Simulation summary

Formula; Space group; Case; Functional; Remark; Result
Zr2Pt2GaSb; I-42d; +2.4% uniaxial strain along [110]; PBEsol; doubtful; static k value 22.0
K2YBiS4; P2/m; -; r2SCAN+D3(BJ); -; atomic volume 26.1 Å³/atom
MnCaSi2O6; R-3; uniaxially strained by -2% along [11-20]; HSE06; without LO-TO splitting; top zone-centre optical mode 1102 cm^-1
Lu2MgO4; Imma; -; HSE06; -; K0 144 GPa